Calculated properties

compound	system	theory	remark	singlet–triplet electronic energy gap (E$_S$ − E$_T$) [eV]
gaseous Ni(OAc)⁻	triplet, anion of: (acetato)nickel	B2GP-PLYP-D3(BJ)//ωB97X-D3(BJ)	the singlet is spin-contaminated, so the true gap is probably about twice this; a ground state's spin is unsure	0.14